[r2SCAN+rVV10] lead telluride (PbTe3) in P4/nmm, tetragonal, (001) facet, terminated by 2 Te, with Pb beneath: γ_surf = 0.27 J/m^2
[DFT (r2SCAN)] manganese iron boride (MnFeB2) in P2_1/m, monoclinic, (012) facet, terminated by 2 B, with MnFe beneath: γ_surf = 2.17 J/m^2
[DFT (r2SCAN)] intermetallic CaHf2Rh3 in P4/mmm, tetragonal, (100) facet, terminated by half a plane of Rh, with CaHf2 beneath: γ_surf = 1.89 J/m^2
[DFT (r2SCAN)] platinum silicide (Pt12Si5) in I4/m, tetragonal, (110) facet, Pt-terminated, with Si beneath: γ_surf = 1.28 J/m^2
[DFT (r2SCAN)] zinc-blende GaAs in F-43m, (110) surface, ending in GaAs over GaAs: γ_surf = 0.72 J/m^2 [expt.: surface energy 0.86 J/m² (zinc-blende, (110) face)]
[DFT (r2SCAN)] intermetallic SmPdGa in Pnma, orthorhombic, (101) facet, Sm-terminated, with Pd, Sm and Ga beneath: γ_surf = 1.07 J/m^2
[DFT (r2SCAN)] scandium oxide (Sc5O2) in C2/c, monoclinic, (301) facet, Sc5O2-terminated, with Sc5O2 beneath: γ_surf = 1.29 J/m^2
[DFT (r2SCAN)] scandium indium nitride (Sc4InN3) in P6_3/mmc, hexagonal, (10-10) facet, terminated by In (out of Sc2InN2), with 2 Sc (out of Sc4N2), 2 N (out of Sc2InN2), Sc2In (out of Sc2InN2), Sc2N2 (out of Sc4N2), Sc2N2 (out of Sc2InN2) and Sc2InN2 beneath: γ_surf = 1.47 J/m^2
[r2SCAN+rVV10] thallium copper hafnium selenide (Tl2Cu2Hf3Se8) in C2/m, monoclinic, (20-1) facet, Tl-terminated, with Se beneath: γ_surf = 0.34 J/m^2
[DFT (r2SCAN)] nickel silicide (Ni7Si8) in P2/m, monoclinic, (100) facet, terminated by half a plane of Ni, with Ni and Si beneath: γ_surf = 1.93 J/m^2
[r2SCAN+rVV10] Ba6Te2Se3S in C2/m, monoclinic, (11-2) facet, Ba6Te2Se3S-terminated, with Ba6Te2Se3S beneath: γ_surf = 0.40 J/m^2
[DFT (r2SCAN)] ruthenium iridium oxide (RuIr3O8) in Immm, orthorhombic, (101) facet, terminated by half a plane of Ru, with O beneath: γ_surf = 2.34 J/m^2
[DFT (r2SCAN)] Na3La9O27B8 in P-62m, hexagonal, (10-10) facet, terminated by half a plane of O, with 2 La beneath: γ_surf = 1.28 J/m^2
[DFT (r2SCAN)] magnesium boride (Mg2B) in P-3m1, trigonal, (10-10) facet, terminated by half a plane of Mg, with MgB beneath: γ_surf = 1.15 J/m^2
[DFT (r2SCAN)] Pd5Ge in C2/m, (010) surface, ending in Pd5Ge over Pd5Ge: γ_surf = 1.38 J/m^2
[DFT (r2SCAN)] lanthanum gallium nitride (LaGaN) in R-3m, rhombohedral, (0001) facet, N-terminated, with La beneath: γ_surf = 1.03 J/m^2
[DFT (r2SCAN)] UNa2TeO7 in Ama2, orthorhombic, (010) facet, terminated by half a plane of Na2Te2, with O and 2 O beneath: γ_surf = 1.07 J/m^2
[DFT (r2SCAN)] strontium carbide (Sr2C3) in Fdd2, orthorhombic, (010) facet, Sr-terminated, with C beneath: γ_surf = 0.66 J/m^2
[r2SCAN+rVV10] NaBC6H3F5 in P2_1, monoclinic, (001) facet, F-terminated, with F and C beneath: γ_surf = 0.10 J/m^2
[DFT (r2SCAN)] wurtzite BP in P63mc, (10-10) surface, ending in BP over BP: γ_surf = 1.59 J/m^2
[DFT (r2SCAN)] copper zinc aluminum sulfide (CuZn2AlS4) in I-42m, tetragonal, (101) facet, terminated by half a plane of Cu, with S beneath: γ_surf = 0.64 J/m^2
[r2SCAN+rVV10] magnesium zinc telluride (MgZn3Te4) in I-42m, tetragonal, (001) facet, terminated by half a plane of Zn, with 2 Te beneath: γ_surf = 0.52 J/m^2
[DFT (r2SCAN)] scandium bismuth sulfide (Sc4BiS2) in Cmcm, orthorhombic, (130) facet, Bi-terminated, with Sc beneath: γ_surf = 0.73 J/m^2
[DFT (r2SCAN)] Ru2DySiC in Cmcm, orthorhombic, (001) facet, terminated by half a plane of DySi, with Ru beneath: γ_surf = 2.26 J/m^2